First-principles data

gas-phase dissociative ionization e⁻ + Mo(NMe2)4 → Mo(NMe2)3 + NMe2⁺ (rearranged) + 2 e⁻ | ωB97M-V//ωB97X-D3(BJ) (remark: not checked against measurements) | 0 K thermochemical limit for the reaction 8.72 eV
rutile GeO2 (P42/mnm) with Hf on 4.17% of the Ge sites (1.5×10²¹ cm⁻³), periodic array of neutral dopants, at the undoped r2SCAN lattice, no spin-orbit coupling | LAK on r²SCAN geometries (remark: not checked against measurements) | calculated host Eg without dopants 2.870 eV | energy separation of filled and empty bands in the doped crystal at the calculated k-points 3.092 eV
pristine tantalum (110) substrate, Si atom (bonded to 2 N and 2 C) of intact adsorbed SiMe2(NMe2)2, adsorption density 0.81 nm⁻² | PBEsol ΔSCF on r²SCAN+rVV10 geometries (remark: not checked against measurements; at best metastable, as a reacted form is lower) | core-level Si 2p3/2 binding-energy shift (relative to Si bonded to 2 N and 2 C in gaseous SiMe2(NMe2)2, after adding the adsorbate-free surface's work function) 0.98 eV
diffusion of the interstitial C along the coincidence interface of NiAl(110) with O-terminated α-quartz SiO2(0001), matched at 15:8 surface cells, rotated by 30°, SiO2 strained by 2.9% and 0.8% | DFT (PBEsol) (remark: the same calculation in r2SCAN missed its lab check; an idealized interface; some host atoms leave their sites in the lowest form) | Em along [001] 1.33 eV | Em along [1-10] 1.33 eV | minimum migration barrier over directions, relative to the bulk value 0.91 eV | migration barrier in the easiest direction minus the bulk's, plus the segregation energy -1.19 eV
Si40O70 model of amorphous SiOₓ with x = 1.75, reaction Si-O + HCl → Si-Cl + H-O of one molecule with one Si-O bond, single 1.65 Å Si-O bond singled out for a low TS, attacked Si center bearing 3 O and 1 Si, outgoing O attached to 2 Si with its other bond 135° from the one that breaks | rev-vdW-DF2 on r²SCAN+rVV10 geometries (remark: not checked against measurements; the glass is a bond-switching model) | energy of the molecular precursor state relative to the gas-phase molecule plus the empty glass -0.23 eV
pristine aluminum (111) substrate, surface Al atom (bonded to 6 Al, and to O of the adsorbate; 0.4 Å above the adsorbate-free surface's top heavy atom) beside intact adsorbed AlMe2(OiPr), adsorption density 0.91 nm⁻² | PBEsol ΔSCF on r²SCAN+rVV10 geometries (remark: its lab check passed, but had no case like this) | Al 2p3/2 BE (vs. EF, one-point calibration to experiment) 73.14 eV | ΔEB(Al 2p3/2) relative to the substrate line 0.50 eV
bare tetragonal SrTiO3(001), TiO2-ended, ordered monolayer of the sulfonic acid C6H6O3S (R-SO3H → RSO3* + H*, R = phenyl, H* on a surface anion) | r²SCAN+rVV10 on rev-vdW-DF2 geometries (remark: not checked against measurements; a small difference, which magnifies errors) | reaction energy per additional molecule as coverage goes from 2.20 to 3.30 nm⁻² (negative if favourable) -3.1 eV | reaction energy per additional molecule as coverage goes from 3.30 to 4.95 nm⁻² (negative if favourable) -1.0 eV
vanadium mononitride (P-6m2), interstitial Re diffusion | RPBE on r²SCAN geometries (remark: not checked against measurements; a lower path may be missing) | activation energy for migration in three dimensions 2.27 eV | highest saddle-point energy along the Re diffusion path relative to bulk Re 13.30 eV